Simulation summary

Ag2Zn3F8 (C2/m), interstitial H, in the growth that favours it most / r2SCAN with HSE06 band edges / formation energy with Fermi level in mid gap 1.03 eV